monoclinic Ca₂O₈SnTi₂ (C2/m), ε_[001] = +3%, uniaxial; PBEsol; E_strained − E_unstrained: 6.564 meV per atom; stress along the uniaxial loading direction (positive for tension): 5.560 GPa
tetragonal BeCuSe₂ (I4̄2d), ε_[110] = -0.5%, uniaxial; PET-OMat-S (machine-learned potential); E_strained − E_unstrained: 0.075 meV per atom; stress along the uniaxial loading direction (positive for tension): -0.253 GPa
LaYTa2O8 (C2), -1% biaxial strain in the (001) plane; PBEsol; E_strained − E_unstrained: 2.012 meV per atom; average in-plane stress (σxx + σyy)/2 (tensile > 0): -2.364 GPa
cubic Al₂Pd (Fm3̄m), -1.5% (110) biaxial strain, out-of-plane dimension fixed; SevenNet-l3i5 (machine-learned potential); E_strained − E_unstrained: 6.103 meV per atom; average in-plane stress (σxx + σyy)/2 (tensile > 0): -3.901 GPa
hexagonal O₁₁SrTa₄ (P6₃22), ε_[11̄00] = +2%, uniaxial; r2SCAN; E_strained − E_unstrained: 0.432 meV per atom; stress along the uniaxial loading direction (positive for tension): 1.048 GPa
tetragonal N₅Ta₄ (I4/m), -3% (100) biaxial strain, out-of-plane dimension fixed; PET-OMAD-S (machine-learned potential); E_strained − E_unstrained: 52.44 meV per atom; average in-plane stress (σxx + σyy)/2 (tensile > 0): -27.57 GPa
orthorhombic F₅I (Cmc2₁), biaxially strained by +3% in the (001) plane; r2SCAN+D3(BJ); E_strained − E_unstrained: 0.426 meV per atom; average in-plane stress (σxx + σyy)/2 (tensile > 0): 0.669 GPa
RuAsSe (P21), +1% biaxial strain in the (001) plane; PBEsol; E_strained − E_unstrained: 3.613 meV per atom; average in-plane stress (σxx + σyy)/2 (tensile > 0): 3.387 GPa
Ti5Pd2NiSi8 (Pm), +1% biaxial strain in the (001) plane; PET-OMat-S (machine-learned potential); E_strained − E_unstrained: 2.041 meV per atom; average in-plane stress (σxx + σyy)/2 (tensile > 0): 2.195 GPa
Cr3Ni (Pm-3n), +0.5% biaxial strain in the (001) plane; PET-OMat-S (machine-learned potential); E_strained − E_unstrained: 0.684 meV per atom; average in-plane stress (σxx + σyy)/2 (tensile > 0): 1.984 GPa
monoclinic MoSe₂ (P2₁/m), biaxially strained by -2.4% in the (001) plane; rev-vdW-DF2; E_strained − E_unstrained: 14.99 meV per atom; average in-plane stress (σxx + σyy)/2 (tensile > 0): -4.702 GPa
monoclinic Ag₆Cu (C2/m), +1.8% shear deformation between [100] and [010]; EAM (force field); E_strained − E_unstrained: 0.765 meV per atom; shear stress: 0.834 GPa
orthorhombic CdHg₄SSe₃Te (C222₁), biaxially strained by +2% in the (010) plane; Stillinger-Weber (force field); E_strained − E_unstrained: 4.320 meV per atom; average in-plane stress (σxx + σyy)/2 (tensile > 0): 1.212 GPa
wurtzite GaAs (P63mc), -1.5% biaxial strain in the (11-20) plane; PET-OMAD-S (machine-learned potential); E_strained − E_unstrained: 4.126 meV per atom; average in-plane stress (σxx + σyy)/2 (tensile > 0): -1.972 GPa
monoclinic Al₂Cl₂SSe (Pm), ε_[010] = +2.4%, uniaxial; PET-OMAD-S+D3(BJ) (machine-learned potential); E_strained − E_unstrained: 2.831 meV per atom; stress along the uniaxial loading direction (positive for tension): 1.573 GPa
hexagonal SZn (P6₃mc), +3% (0001) biaxial strain, out-of-plane dimension fixed; Stillinger-Weber (force field); E_strained − E_unstrained: 17.15 meV per atom; average in-plane stress (σxx + σyy)/2 (tensile > 0): 4.574 GPa